Formula & Symmetry & System & Method & Computed energy gap [eV] & experiment \\
\hline
Na$_{2}$CsAsSe$_{4}$ & I$\bar{4}$2m & - & hybrid DFT (HSE06) & 2.44 & - \\
C$_{10}$H$_{7}$Sb$_{3}$ & P$\bar{1}$ & - & HSE06+D3(BJ) & 1.07 & - \\
ZrPt$_{2}$Se$_{6}$ (zirconium platinum selenide) & C2/m & (001)-plane biaxial strain: +2.4% & rev-vdW-DF2 & 0.20 & - \\
AlN (aluminum nitride) & - & [1$\bar{1}$00]–[11$\bar{2}$0] shear strain: +1.5% & DFT (LDA) & 4.27 & unstrained AlN (wurtzite, P63mc): band gap = 6.28 eV (300 K) \\